Simulation summary

| crystal | symmetry | system | theory | volume per atom [Å³/atom] |
|---|---|---|---|---|
| Ti6In2N | P-3m1 | at 3 GPa | r2SCAN | 15.9 |